DFT results

Within PBEsol, zincblende InN (under uniaxial strain of -1.5% in the [110] direction) is found to have a theoretical density of 6.930 g cm⁻³, a ⟨d_NN⟩ of 2.155 Å, a minimum distance from In to its nearest neighbors of 2.155 Å, a distance from indium to the furthest atom in its first coordination sphere of 2.158 Å and a mean transverse strain ε_trans of 0.476 %. Experiment gives unstrained InN (cubic, F-43m) a density of 6.97 g/cm³ (X-ray). Within rev-vdW-DF2, SnPbSSe [P3m1] is found to have a theoretical density of 5.435 g cm⁻³, a ⟨d_NN⟩ of 2.815 Å, a unit cell dimension a of 5.049 Å, a lattice parameter c of 6.047 Å and a mean bond length between the Sn site and its 4 nearest neighbours of 2.867 Å.